Q: What does DFT-r2SCAN give for hexagonal Sc5Fe3O12 (P-6m2)?
A: The magnetic moment per atom is 0.00 μ_B/atom.